First-principles data

Na2TiTeO6 (space group R3) (-2.4% biaxial strain in (0001), no Poisson relaxation) was studied in MACE-MPA-0 (machine-learned potential), where its strain energy equals 13.30 meV atom⁻¹ and its average of the two in-plane principal stresses (tension taken as positive) equals -7.174 GPa. AcSCl (space group F-43m) (+1% biaxial strain in (111), no Poisson relaxation) was studied in BEEF-vdW, where its strain energy equals 1.920 meV atom⁻¹ and its average of the two in-plane principal stresses (tension taken as positive) equals 1.123 GPa. Mg4TaNbN6 (space group Cm) (+2.4% biaxial strain in the (100) plane, other dimensions held) was studied in PET-OMAD-S (machine-learned potential), where its strain energy equals 12.03 meV atom⁻¹ and its average of the two in-plane principal stresses (tension taken as positive) equals 5.859 GPa. Within r²SCAN+D3(BJ)+SOC, BaHgSe2 (space group Amm2) (+2% uniaxial strain along [100], other dimensions held) is found to have a strain energy of 2.515 meV atom⁻¹ and a σ_uniaxial (tensile > 0) of 1.280 GPa. ordered Sc0.5Al0.5N (space group P3m1) (under biaxial strain of -2.4% in the (0001) plane) was studied in MS0, where its strain energy equals 12.59 meV atom⁻¹ and its average of the two in-plane principal stresses (tension taken as positive) equals -6.866 GPa. SnGeSSe (space group R3m) (+4.5% biaxial strain in (0001), no Poisson relaxation) was studied in r2SCAN, where its strain energy equals 31.17 meV atom⁻¹ and its average of the two in-plane principal stresses (tension taken as positive) equals 4.238 GPa. Cs3Ag2Cl2Br3 (space group I4/mmm) (+1% uniaxial strain along [110]) was studied in PBEsol, where its strain energy equals 0.368 meV atom⁻¹ and its σ_uniaxial (tensile > 0) equals 0.327 GPa. Se4O9 (space group R-3) (under biaxial strain of -3% in the (0001) plane) was studied in rVV10, where its strain energy equals 11.21 meV atom⁻¹ and its average of the two in-plane principal stresses (tension taken as positive) equals -5.165 GPa. sphalerite ZnTe (under biaxial strain of -1.5% in the (001) plane) was studied in LDA, where its strain energy equals 2.910 meV atom⁻¹ and its average of the two in-plane principal stresses (tension taken as positive) equals -1.169 GPa. Rb2AgRhH6 (space group P-3m1) (under biaxial strain of -1.5% in the (0001) plane) was studied in r²SCAN+D3(BJ)-ATM, where its strain energy equals 1.152 meV atom⁻¹ and its average of the two in-plane principal stresses (tension taken as positive) equals -0.798 GPa. 10H-ZnS (space group P6_3mc) (under biaxial strain of -0.8% in the (0001) plane) was studied in PBEsol, where its strain energy equals 1.239 meV atom⁻¹ and its average of the two in-plane principal stresses (tension taken as positive) equals -1.303 GPa. SrCaY2Au4Zn4 (space group C2/m) (under biaxial strain of +2.4% in the (001) plane) was studied in PBEsol, where its strain energy equals 7.337 meV atom⁻¹ and its average of the two in-plane principal stresses (tension taken as positive) equals 2.273 GPa. Within WC, MgZn2Se3 (space group I-4m2) (under biaxial strain of -1% in the (001) plane) is found to have a strain energy of 1.197 meV atom⁻¹ and an average of the two in-plane principal stresses (tension taken as positive) of -0.674 GPa. Tl2HgSiSe4 (space group I-42m) (under biaxial strain of +3% in the (100) plane) was studied in r2SCAN, where its strain energy equals 8.651 meV atom⁻¹ and its average of the two in-plane principal stresses (tension taken as positive) equals 1.610 GPa. Within PBEsol, FrTl2NbS4 (space group I-42m) (uniaxial [110] strain of -1.6%) is found to have a strain energy of 0.018 meV atom⁻¹ and a σ_uniaxial (tensile > 0) of -0.016 GPa. Within PET-MAD-S 1.6 (machine-learned potential), ZrAuCu4 (space group F-43m) (+1.6% biaxial strain in (111), no Poisson relaxation) is found to have a strain energy of 6.585 meV atom⁻¹ and an average of the two in-plane principal stresses (tension taken as positive) of 4.567 GPa. Cu2Ga2STe3 (space group C2) (+5.4% shear strain between [100] and [010]) was studied in r²SCAN+SOC, where its strain energy equals 9.492 meV atom⁻¹ and its shear component of the stress tensor equals 2.257 GPa. AlB5N6 (space group P3m1) (under biaxial strain of +0.75% in the (0001) plane) was studied in r2SCAN, where its strain energy equals 1.775 meV atom⁻¹ and its average of the two in-plane principal stresses (tension taken as positive) equals 6.348 GPa. AgF (space group P6_3/mmc) (+2.4% biaxial strain in (0001), no Poisson relaxation) was studied in PET-OMat-S (machine-learned potential), where its strain energy equals 5.075 meV atom⁻¹ and its average of the two in-plane principal stresses (tension taken as positive) equals 2.128 GPa. Within PBEsol+D3, B2AsSb (space group P-4m2) (uniaxial [001] strain of -1.5%) is found to have a strain energy of 2.139 meV atom⁻¹ and a σ_uniaxial (tensile > 0) of -2.894 GPa. stannite Cu2HgGeS4 (space group I-42m) (-2.25% uniaxial strain along [110]) was studied in PBEsol, where its strain energy equals 2.685 meV atom⁻¹ and its σ_uniaxial (tensile > 0) equals -1.951 GPa. In2S3 (space group R-3c) (-2% biaxial strain in the (11-20) plane) was studied in MACE-MPA-0 (machine-learned potential), where its strain energy equals 6.004 meV atom⁻¹ and its average of the two in-plane principal stresses (tension taken as positive) equals -2.173 GPa. Within LDA, wurtzite BeO (space group P6_3mc) (under biaxial strain of +0.75% in the (11-20) plane) is found to have a strain energy of 1.116 meV atom⁻¹ and an average of the two in-plane principal stresses (tension taken as positive) of 3.811 GPa. Within SevenNet-0 (machine-learned potential), IrO2 (space group P4_2/mnm) (uniaxial [001] strain of +3%) is found to have a strain energy of 6.875 meV atom⁻¹ and a σ_uniaxial (tensile > 0) of 6.823 GPa. Within rSCAN, KNbO3 (space group P4mm) (-3% uniaxial strain along [001]) is found to have a strain energy of 4.726 meV atom⁻¹ and a σ_uniaxial (tensile > 0) of -4.128 GPa. Within PBEsol, SrCaYAgSe4 (space group P2/m) (+1.6% biaxial strain in the (001) plane, other dimensions held) is found to have a strain energy of 5.138 meV atom⁻¹ and an average of the two in-plane principal stresses (tension taken as positive) of 1.967 GPa. CsTiO6Cl (space group P312) (under biaxial strain of -1.2% in the (0001) plane) was studied in PET-OMAD-S (machine-learned potential), where its strain energy equals 3.413 meV atom⁻¹ and its average of the two in-plane principal stresses (tension taken as positive) equals -3.043 GPa. InGa6P7 (space group Imm2) (+2.4% biaxial strain in the (001) plane, other dimensions held) was studied in GFN1-xTB (tight binding), where its strain energy equals 12.24 meV atom⁻¹ and its average of the two in-plane principal stresses (tension taken as positive) equals 3.393 GPa. Within rVV10, ordered TlI0.5Cl0.5 (space group Amm2) (under biaxial strain of +1% in the (001) plane) is found to have a strain energy of 1.006 meV atom⁻¹ and an average of the two in-plane principal stresses (tension taken as positive) of 0.443 GPa. ZrHf2SSe5 (space group P3m1) (-1.5% uniaxial strain along [11-20], other dimensions held) was studied in rVV10, where its strain energy equals 2.106 meV atom⁻¹ and its σ_uniaxial (tensile > 0) equals -1.805 GPa. LiBiOSe (space group P4/nmm) (-2.25% biaxial strain in (001), no Poisson relaxation) was studied in SevenNet-l3i5+D3(BJ) (machine-learned potential), where its strain energy equals 11.98 meV atom⁻¹ and its average of the two in-plane principal stresses (tension taken as positive) equals -5.125 GPa. BaNiSn3 (space group I4mm) (under biaxial strain of -1% in the (001) plane) was studied in PET-OMAD-S (machine-learned potential), where its strain energy equals 1.458 meV atom⁻¹ and its average of the two in-plane principal stresses (tension taken as positive) equals -0.996 GPa.